LAK gives orthorhombic CsKPO$_3$F [No. 62] (remark: doubtful: it includes the strain energy of another functional's geometry) a mixing enthalpy with respect to Pnma K$_2$PO$_3$F and Pnma Cs$_2$PO$_3$F of 14.57 meV per atom.